| Compound | Theory | Remark | Result |
|---|---|---|---|
| CHC(ads) → CH(ads) + C(ads) on Si-terminated CoSi₂(111) | harmonic transition-state theory on r2SCAN+rVV10//rev-vdW-DF2 | the same calculation in rev-vdW-DF2 missed its lab check on barriers; the surface itself rearranges | log10 of the reverse reaction rate per site in s⁻¹ at unit coverages and 300 °C 8.9 |
| the reaction AlClI2* → AlI2* + Cl* on Al/Ni-terminated NiAl(110) | harmonic transition-state theory on rev-vdW-DF2 | this method missed its lab check on barriers | log10 of the reverse reaction rate per site in s⁻¹ at unit coverages and 300 °C 11.4; reactive sticking coefficient at 300 °C (log10) 0.0 |